DFT results

Q: What does DD-r2SCANH give for monoclinic BeB₂O₄ [P2₁/c]?
A: The excess of the least direct gap over the band gap by DD-r2SCANH is 0.10 eV.

Q: What does r²SCAN give for orthorhombic TiRuAl₂Si₂ [F222]?
A: The volume is 14 Å³ per atom.

Q: What does r²SCAN give for Ba4SrGe2N6 [Cc]?
A: The net magnetic moment is 0.0 μB per atom.

Q: What does r²SCAN give for trigonal Mn₃FeS₄ [P3̄m1]?
A: The volume is 16 Å³ per atom.